Calculated properties

r2SCAN meta-GGA predicts that orthorhombic BaAg3Al2 in Cmcm has a Ba 5p orbital occupancy per atom of 6.0, a barycentre of the filled part of the Ba 5p band referenced to the Fermi energy of -14.11 eV, an Ag 4d orbital occupancy per atom of 9.8, a barycentre of the filled part of the Ag 4d band referenced to the Fermi energy of -5.35 eV, an Al 3p orbital occupancy per atom of 2.8 and a barycentre of the filled part of the Al 3p band referenced to the Fermi energy of -2.91 eV.

r2SCAN+rVV10 predicts that Nb2RhSe6 in C2/m has a Rh 4d orbital occupancy per atom of 8.1, a barycentre of the filled part of the Rh 4d band referenced to the Fermi energy of -2.09 eV, a Nb 4d orbital occupancy per atom of 4.0, a Se 4p orbital occupancy per atom of 4.3 and a barycentre of the filled part of the Se 4p band referenced to the Fermi energy of -2.98 eV.

r2SCAN+rVV10 predicts that monoclinic PbGaIBr4 in C2/m has a Pb 6s orbital occupancy per atom of 2.0, a normalized first moment of the occupied Pb 6s projected density of states about the VBM of -6.64 eV, a Pb 6p orbital occupancy per atom of 1.5, a Ga 4s orbital occupancy per atom of 0.9, a normalized first moment of the occupied Ga 4s projected density of states about the VBM of -7.32 eV and a Ga 4p orbital occupancy per atom of 1.6.

r2SCAN meta-GGA predicts that orthorhombic LaGeSi in Imma has a Ge 4p orbital occupancy per atom of 2.7, a barycentre of the filled part of the Ge 4p band referenced to the Fermi energy of -3.50 eV, a Si 3p orbital occupancy per atom of 2.8 and a barycentre of the filled part of the Si 3p band referenced to the Fermi energy of -3.79 eV.

r2SCAN+U predicts that triclinic La2Cu2O5 in P-1 has a La 5d orbital occupancy per atom of 1.2, a normalized first moment of the occupied La 5d projected density of states about the VBM of -2.91 eV, a La 4f orbital occupancy per atom of 0.2, a normalized first moment of the occupied La 4f projected density of states about the VBM of -1.99 eV, a Cu 3d orbital occupancy per atom of 9.2 and a normalized first moment of the occupied Cu 3d projected density of states about the VBM of -3.81 eV.

r2SCAN meta-GGA gives CaNbNi10 in Pmmm a Nb 4d orbital occupancy per atom of 4.2, a barycentre of the filled part of the Nb 4d band referenced to the Fermi energy of -2.95 eV, a Ni 3d orbital occupancy per atom of 8.9 and a barycentre of the filled part of the Ni 3d band referenced to the Fermi energy of -2.10 eV.

r2SCAN+rVV10 predicts that orthorhombic Ba2In5As5 in Pnma has a Ba 5p orbital occupancy per atom of 6.0, a normalized first moment of the occupied Ba 5p projected density of states about the VBM of -14.08 eV, an In 5s orbital occupancy per atom of 1.1, a normalized first moment of the occupied In 5s projected density of states about the VBM of -5.93 eV, an In 5p orbital occupancy per atom of 1.8 and an As 4s orbital occupancy per atom of 1.6.

r2SCAN meta-GGA predicts that Ba3Zn4Sn4 in Immm has a Sn 5p orbital occupancy per atom of 4.0 and a barycentre of the filled part of the Sn 5p band referenced to the Fermi energy of -2.20 eV.

r2SCAN meta-GGA gives monoclinic Pd7InBi2Sb2 in C2/m a Pd 4d orbital occupancy per atom of 9.3, a barycentre of the filled part of the Pd 4d band referenced to the Fermi energy of -3.07 eV, an In 5s orbital occupancy per atom of 1.2, a barycentre of the filled part of the In 5s band referenced to the Fermi energy of -5.96 eV, an In 5p orbital occupancy per atom of 2.0 and a barycentre of the filled part of the In 5p band referenced to the Fermi energy of -3.66 eV.

r2SCAN meta-GGA predicts that cubic ScFeRhIr in F-43m has a Sc 3d orbital occupancy per atom of 1.9, a barycentre of the filled part of the Sc 3d band referenced to the Fermi energy of -3.22 eV, a Fe 3d orbital occupancy per atom of 6.3, a barycentre of the filled part of the Fe 3d band referenced to the Fermi energy of -4.37 eV, a Rh 4d orbital occupancy per atom of 8.4 and a barycentre of the filled part of the Rh 4d band referenced to the Fermi energy of -3.14 eV.

r2SCAN meta-GGA gives tetragonal BaRhAl4Si2 in P4/mmm a Ba 5p orbital occupancy per atom of 5.9, a barycentre of the filled part of the Ba 5p band referenced to the Fermi energy of -13.42 eV, a Rh 4d orbital occupancy per atom of 8.6, a barycentre of the filled part of the Rh 4d band referenced to the Fermi energy of -3.18 eV, an Al 3p orbital occupancy per atom of 2.1 and a barycentre of the filled part of the Al 3p band referenced to the Fermi energy of -3.87 eV.

r2SCAN meta-GGA predicts that tetragonal AgAu2Bi2 in P4/mbm has an Ag 4d orbital occupancy per atom of 9.9, a barycentre of the filled part of the Ag 4d band referenced to the Fermi energy of -4.55 eV, an Au 5d orbital occupancy per atom of 9.7, a barycentre of the filled part of the Au 5d band referenced to the Fermi energy of -4.72 eV, a Bi 6s orbital occupancy per atom of 2.0 and a barycentre of the filled part of the Bi 6s band referenced to the Fermi energy of -11.02 eV.

r2SCAN meta-GGA gives ZrRh5In4 in P4/mmm an In 5p orbital occupancy per atom of 2.0 and a barycentre of the filled part of the In 5p band referenced to the Fermi energy of -4.13 eV.

r2SCAN+rVV10 predicts that monoclinic Ag3InCl8 in C2/m has an Ag 4d orbital occupancy per atom of 9.6, a barycentre of the filled part of the Ag 4d band referenced to the Fermi energy of -3.03 eV, an In 5s orbital occupancy per atom of 0.8, a barycentre of the filled part of the In 5s band referenced to the Fermi energy of -7.30 eV, an In 5p orbital occupancy per atom of 1.4 and a Cl 3p orbital occupancy per atom of 5.4.

r2SCAN meta-GGA gives orthorhombic LaRh3Sn2 in Imma a Sn 5s orbital occupancy per atom of 1.3, a barycentre of the filled part of the Sn 5s band referenced to the Fermi energy of -8.39 eV, a Sn 5p orbital occupancy per atom of 2.6 and a barycentre of the filled part of the Sn 5p band referenced to the Fermi energy of -3.63 eV.

r2SCAN meta-GGA gives cubic SrRuZn3 in Pm-3m a Ru 4d orbital occupancy per atom of 8.4, a barycentre of the filled part of the Ru 4d band referenced to the Fermi energy of -1.76 eV, a Zn 3d orbital occupancy per atom of 10 and a barycentre of the filled part of the Zn 3d band referenced to the Fermi energy of -6.88 eV.

r2SCAN meta-GGA gives cubic Sr2Pd6Ge in Fm-3m a Pd 4d orbital occupancy per atom of 9.5, a barycentre of the filled part of the Pd 4d band referenced to the Fermi energy of -2.89 eV, a Ge 4s orbital occupancy per atom of 1.4, a barycentre of the filled part of the Ge 4s band referenced to the Fermi energy of -9.58 eV, a Ge 4p orbital occupancy per atom of 2.9 and a barycentre of the filled part of the Ge 4p band referenced to the Fermi energy of -3.70 eV.

r2SCAN+rVV10 predicts that trigonal ordered W0.5Mo0.5S2 in P-3m1 has a W 5d orbital occupancy per atom of 4.9, a Mo 4d orbital occupancy per atom of 5.1, a normalized first moment of the occupied Mo 4d projected density of states about the VBM of -3.80 eV, a S 3p orbital occupancy per atom of 4.3 and a normalized first moment of the occupied S 3p projected density of states about the VBM of -4.10 eV.

r2SCAN meta-GGA gives rhombohedral K5H4Cl in R-3m a K 3p orbital occupancy per atom of 6.0, a normalized first moment of the occupied K 3p projected density of states about the VBM of -12.81 eV, a H 1s orbital occupancy per atom of 1.6, a normalized first moment of the occupied H 1s projected density of states about the VBM of -0.22 eV, a Cl 3p orbital occupancy per atom of 5.8 and a normalized first moment of the occupied Cl 3p projected density of states about the VBM of -2.29 eV.

r2SCAN meta-GGA predicts that rhombohedral Sc4IrCu2Al in R-3m has an Al 3p orbital occupancy per atom of 2.8 and a barycentre of the filled part of the Al 3p band referenced to the Fermi energy of -2.26 eV.

r2SCAN meta-GGA predicts that monoclinic GaHf5S8 in C2/m has a Ga 4s orbital occupancy per atom of 1.9, a barycentre of the filled part of the Ga 4s band referenced to the Fermi energy of -5.49 eV, a Ga 4p orbital occupancy per atom of 0.9, a Hf 5d orbital occupancy per atom of 2.9, a S 3p orbital occupancy per atom of 4.6 and a barycentre of the filled part of the S 3p band referenced to the Fermi energy of -4.60 eV.

r2SCAN+U predicts that triclinic Ca2PbCuF8 in P-1 has a F 2p orbital occupancy per atom of 5.7 and a normalized first moment of the occupied F 2p projected density of states about the VBM of -3.03 eV.

r2SCAN meta-GGA predicts that hexagonal BaY2Si6 in P6/mmm has a Ba 5p orbital occupancy per atom of 5.9, a barycentre of the filled part of the Ba 5p band referenced to the Fermi energy of -13.17 eV, an Y 4d orbital occupancy per atom of 2.2, a barycentre of the filled part of the Y 4d band referenced to the Fermi energy of -2.60 eV, a Si 3p orbital occupancy per atom of 3.0 and a barycentre of the filled part of the Si 3p band referenced to the Fermi energy of -4.02 eV.

r2SCAN+U gives monoclinic Fe2(OH)3Cl (ferrous hydroxychloride) in P2_1/c a Cl 3p orbital occupancy per atom of 5.6 and a normalized first moment of the occupied Cl 3p projected density of states about the VBM of -3.63 eV.